r2SCAN+rVV10 predicts that the etch step (*O)3Si(OCH3) + HF(g) + HF(g) → (*O)2SiF(OCH3) + *OH + HF(g) (HF breaking the Si-O back bond, with a second HF as the proton's relay) on α-cristobalite SiO2 (101) slab, OCH3 coverage 4.9 nm⁻² (periodic slab with a lateral area of 1.63 nm²) has a vibrational zero-point correction to ΔE‡ with respect to the pre-reaction adsorption complex of -0.05 eV, a ZPE correction to the transition-state energy relative to the separated reactants of 0.11 eV, a ZPE correction to the coadsorption energy of both molecules before reaction of 0.15 eV and a ΔZPE of reaction (isolated reactants to isolated products) of 0.09 eV. DD-r2SCAN predicts that C on O's site in HfO2 (space group Pca21) (on the O site with 4 Hf neighbours at a mean 2.18 Å, net spin 0 μB at charge +4 and 1 μB at charge +3, in a metastable form at charge +3) (remark: it has rearranged away from the named sites; such barriers missed their lab check, and real ones can be far lower) has a Marcus barrier for electron capture in charge state +4 of 0.08 eV and a Marcus-theory energy barrier to hole capture, initial charge +3 of 2.11 eV. hybrid DFT (HSE06) predicts that the N-N pair (N_O–N_O) in rutile stannic oxide (space group P4_2/mnm, #136) (charge +1, spin 1/2, about C1 symmetry, nucleus: Sn with 5 O at 2.03 to 2.08 Å and 1 N at 2.13 Å, 2.13 Å from the atom with the most spin) (remark: this charge is never the stable one) has a spin density integrated over the atom's Voronoi cell of -0.005 electrons, a s-orbital spin population in the atom's PAW sphere of -0.007 electrons, a p-projected spin magnetization within the atom's PAW sphere of -0.006 electrons, a N_d↑ − N_d↓ in the atom's PAW sphere of 0.001 electrons and a N_f↑ − N_f↓ in the atom's PAW sphere of 0.003 electrons. CCSD(T)//ωB97X-D3(BJ) predicts that the gas-phase dissociative electron attachment e⁻ + SiH3(NsBu2) → SiH3 + NsBu2⁻ (remark: not checked against measurements) has a minimum energy thermochemically required for the reaction at 0 K of 2.82 eV. a mean-field microkinetic model on optB88-vdW//rev-vdW-DF2 (worse than guessing on published processes) predicts that the thermal (non-plasma) ABC-type ALD of Ni on Ni(111) with A = Ni(CH2CHCH2)Cp, B = HI, C = H2 (doses: 10 Pa for 2 s then 100 Pa for 10 s then 100 Pa for 10 s, with 5 s purges) (remark: this model missed its lab check; the model has no sink for the precursor's carbon, so any that stays limits growth; no sign that the precursor is stable) has an upper temperature limit of the ALD window (scanned from 50 to 400 °C) of 325 °C. harmonic transition-state theory on optB88-vdW//rev-vdW-DF2 predicts that the reaction Ni(iPr-amd)2* → Ni(iPr-amd)* + iPr-amd* on Ni/Si-terminated NiSi(111) precovered with 1.3 N(CH3)2 per nm² (1.54 nm² cell, iPr-amd: N,N'-diisopropylacetamidinate) (remark: the same calculation in rev-vdW-DF2 missed its lab check on clean surfaces' barriers; the surface itself rearranges; the layer rearranges into a higher form than its reference, and a lower one may exist; DFT didn't follow the whole path; may be too fast, as any rise to the separated fragments isn't counted) has a log10 of the reactive sticking probability at 300 °C, assuming no blocking by the layer of 0.0. rev-vdW-DF2 gives RhCl(CO)2(ads) on (Al,Rh)-terminated RhAl(110) with CH3CH(CH2)CH3(ads) already present at 3.0 nm⁻² (simulation cell of 1.01 nm² in the surface plane) (remark: this method missed its lab check on clean surfaces; an adsorbed state may be short-lived; it may split as it lands) an adsorption energy difference from the bare surface (positive if weaker) of 0.17 eV. r2SCAN ΔSCF on HSE06 geometries predicts that an O atom (bonded to 2 Si at 1.61 Å with an angle of 140°; 3.8 Å from the defect's centre; 3.5 Å into the amorphous SiO2 from the interface) at a Si dangling bond (backed by three Si, a centre of the Pb family) with added F (charge 0; 0.3 Å into the Si0.75Ge0.25 from the interface) in a stack of SiO2 on Si0.75Ge0.25(110) strained to Si (remark: atoms' shifts narrowly missed their lab check; one small model of the interface) has an E_B(O 1s, with defect) − E_B(O 1s, same atom without defect) of -0.07 eV. DFT (PBEsol) predicts that a 3-atom Bi cluster on bare TiC(100) (unreacted with the surface) (remark: the same calculation in r2SCAN+rVV10 missed its lab check) has an energy difference between heaped or upright and flat-lying structures (former minus latter) of 1.38 eV. r2SCAN+rVV10 predicts that a free-standing (100) film of 6 cation layers cut from polar orthorhombic (Pca21) Hf0.5Zr0.5O2 (polar axis c, Hf and Zr in alternate planes, 1×2 cell, bare, doped with 1 Mg for Hf and 1 O vacancy per 51 Å² cell, dopants in the outermost cation layer at the face with the lower vacuum level before doping) (remark: not checked against measurements) has a mean change on doping in the bond vectors of cation layer 1, counted from the face with the higher vacuum level before doping of 0.00 Å, a mean change on doping in the bond vectors of cation layer 2, counted from the face with the higher vacuum level before doping of 0.01 Å, a mean change on doping in the bond vectors of cation layer 3, counted from the face with the higher vacuum level before doping of 0.01 Å, a mean change on doping in the bond vectors of cation layer 4, counted from the face with the higher vacuum level before doping of 0.03 Å, a mean change on doping in the bond vectors of cation layer 5, counted from the face with the higher vacuum level before doping of 0.13 Å and a mean change on doping in the bond vectors of cation layer 6, counted from the face with the higher vacuum level before doping of 0.56 Å. PBEsol ΔSCF on HSE06 geometries gives a Si atom (bonded to 1 H at 1.64 Å, 3 Si at 2.33 to 2.34 Å and 1 Ge at 2.56 Å; bonded to the added H; 0.4 Å into the Si0.5Ge0.5 from the interface) at interstitial H (charge -1; 0.5 Å into the Si from the interface) in a stack of Si0.5Ge0.5 biaxially strained to match the underlying Si(001) substrate (remark: atoms' shifts narrowly missed their lab check; one small model of the interface; the frozen core made Si's shifts 12% too large in test molecules) an E_B(Si 2p, with defect) − E_B(Si 2p, same atom without defect) of -0.40 eV, an initial-state contribution to the Si 2p core-level shift relative to the same atom without the defect of -0.44 eV and a Si 2p ΔBE, final-state part (with defect minus without, same atom) of 0.04 eV. HSE06-D3(BJ)//r2SCAN+rVV10 predicts that the etch step *OH + *OH → *O + H2O(g) (H2O forming from OH and a neighbouring OH; once the site has reacted with 2 HCl) on bare β-Ga2O3(010) (1.37 nm² cell) (remark: not checked against measurements; a higher saddle may lie on the way; the initial surface may have a lower form; the saddle covers only a later part of the step; the surface is metastable, as it has a lower form) has an E_a of 1.49 eV. ωB97X-D3(BJ) gives the protolytic elimination of HCl from PtCl2(CO)2 + CH3CH2OH to form Pt(CH3CH2O)Cl(CO)2 in the gas phase an entropy of the singlet transition state relative to the separated reactants at 298 K and 1 bar of -166.9 J/(mol K) and a zero-point vibrational energy contribution to the enthalpy of activation from separated reactants along the singlet path of 3.5 kJ/mol. PBEsol on HSE06 geometries predicts that Be on Si's site in 3C-SiC (space group F-43m) (3C polytype, charge -1, spin 1/2, about C3v symmetry) has a spin population summed over all Be atoms of 0.05 electrons, a spin population summed over all C atoms of 0.87 electrons and a spin population summed over all Si atoms of 0.08 electrons. hybrid DFT (HSE06) predicts that interstitial Ru (Ru_i) in hexagonal germanium oxide (μ_i = μ_i(pure element) for every species) (remark: a lower state may be missing; a hybrid suits this metal reservoir poorly; not checked against measurements) has a defect formation energy ΔH_D,q (q = +1, E_F = E_V) of 0.74 eV. harmonic transition-state theory on rev-vdW-DF2 gives the elementary step Hf(NH)F2* → Hf(NH)F* + F* at the Hf/N-terminated (100) surface of HfN (remark: this method missed its lab check on barriers) a decadic logarithm of the forward rate coefficient in s⁻¹ at 200 °C of 2.6, a decadic logarithm of the forward rate coefficient in s⁻¹ at 300 °C of 4.2, a decadic logarithm of the forward rate coefficient in s⁻¹ at 400 °C of 5.4 and a log10(k_rev/s⁻¹) at 300 °C, per site at unit coverages of 5.1.